DFT-r2SCAN run on LaRu4Sb12 (Im-3, No. 204) finished: net magnetic moment μ = 0.00 μB/atom
DFT-r2SCAN run on ZrMoN2 (P6_3/mmc, No. 194) finished: net magnetic moment μ = 0.00 μB/atom
r2SCAN+rVV10 run on As2TeSe2 (P2_1/c, No. 14) finished: net magnetic moment μ = 0.00 μB/atom
DFT-r2SCAN run on K2SrCd2O4 (C2/m, No. 12) finished: net magnetic moment μ = 0.00 μB/atom